Calculated properties

Calculations on the reaction O-H* + SiCl4 → O-SiCl3* + HCl on amorphous SiO2 with 4.1 OH per 100 Å² of surface (slab cell with a surface area of 1.45 nm²) with rev-vdW-DF2//r2SCAN+rVV10 (remark: r2SCAN+rVV10 missed its lab check on barriers; one patch of a glass that a learned potential made; the adsorbed and transition states count from slightly different forms of the surface; the slab has a lower form) yield a ΔE‡ (from the adsorbed state) of 1.12 eV.